Computed values

Q: What does Boltzmann equation in r2SCAN+U, with Mg's mass set to 65.4 give for Mg2W3O8 (P6_3mc) (temperature: 300, mass of: Mg, mass: 65.4)?
A: The off-diagonal fraction of the phonon thermal conductivity at 300 K in an r2SCAN+U BTE calculation with the mass of one atomic species changed is 1.24 %, the relative contribution of four-phonon processes to the scattering of heat-carrying modes at 300 K, from the r²SCAN+U Boltzmann transport equation with the atomic mass of one element modified is 1.9 %, the Λ50 at 300 K (phonon BTE, r2SCAN+U, mass of one element changed) is 97.2 nm, the a-axis phonon thermal conductivity κph at T = 300 K (Boltzmann transport, r2SCAN with Hubbard U, one element's mass artificially changed) is 21.26 W/m·K, the lattice thermal conductivity along the b axis at 300 K (BTE, r2SCAN+U) with the atomic mass of one element modified is 21.26 W/m·K and the lattice thermal conductivity along the c axis at 300 K (BTE, r2SCAN+U, one element's mass altered) is 10.23 W/m·K.

Q: What does Boltzmann equation in r2SCAN+U, with Hf's mass set to 47.9 give for HfTi3O8 (P-4m2) (temperature: 300, mass of: Hf, mass: 47.9)?
A: The off-diagonal fraction of the phonon thermal conductivity at 300 K in an r2SCAN+U BTE calculation with the mass of one atomic species changed is 19.21 %, the relative contribution of four-phonon processes to the scattering of heat-carrying modes at 300 K, from the r²SCAN+U Boltzmann transport equation with the atomic mass of one element modified is 18.0 %, the Λ50 at 300 K (phonon BTE, r2SCAN+U, mass of one element changed) is 3.5 nm, the a-axis phonon thermal conductivity κph at T = 300 K (Boltzmann transport, r2SCAN with Hubbard U, one element's mass artificially changed) is 6.24 W/m·K, the lattice thermal conductivity along the b axis at 300 K (BTE, r2SCAN+U) with the atomic mass of one element modified is 6.24 W/m·K and the lattice thermal conductivity along the c axis at 300 K (BTE, r2SCAN+U, one element's mass altered) is 2.17 W/m·K.

Q: What does Boltzmann equation in r2SCAN+U, with Co's mass set to 27 give for CoAl3O6 (R3) (temperature: 300, grain: 20, mass of: Co, mass: 27.0)?
A: The off-diagonal fraction of the phonon thermal conductivity at 300 K in an r2SCAN+U BTE calculation with the mass of one atomic species changed is 1.00 %, the relative contribution of four-phonon processes to the scattering of heat-carrying modes at 300 K, from the r²SCAN+U Boltzmann transport equation with the atomic mass of one element modified is 2.0 %, the Λ50 at 300 K (phonon BTE, r2SCAN+U, mass of one element changed) is 62.4 nm, the a-axis phonon thermal conductivity κph at T = 300 K (Boltzmann transport, r2SCAN with Hubbard U, one element's mass artificially changed) is 36.72 W/m·K, the lattice thermal conductivity along the b axis at 300 K (BTE, r2SCAN+U) with the atomic mass of one element modified is 36.72 W/m·K and the lattice thermal conductivity along the c axis at 300 K (BTE, r2SCAN+U, one element's mass altered) is 39.40 W/m·K.

Q: What does Boltzmann equation in r2SCAN+U, with Au's mass set to 63.5 give for CuAuO2 (P2_1/c) (temperature: 300, mass of: Au, mass: 63.5)?
A: The off-diagonal fraction of the phonon thermal conductivity at 300 K in an r2SCAN+U BTE calculation with the mass of one atomic species changed is 1.56 %, the relative contribution of four-phonon processes to the scattering of heat-carrying modes at 300 K, from the r²SCAN+U Boltzmann transport equation with the atomic mass of one element modified is 17.2 %, the Λ50 at 300 K (phonon BTE, r2SCAN+U, mass of one element changed) is 14.9 nm, the a-axis phonon thermal conductivity κph at T = 300 K (Boltzmann transport, r2SCAN with Hubbard U, one element's mass artificially changed) is 9.88 W/m·K, the lattice thermal conductivity along the b axis at 300 K (BTE, r2SCAN+U) with the atomic mass of one element modified is 10.93 W/m·K and the lattice thermal conductivity along the c axis at 300 K (BTE, r2SCAN+U, one element's mass altered) is 15.47 W/m·K.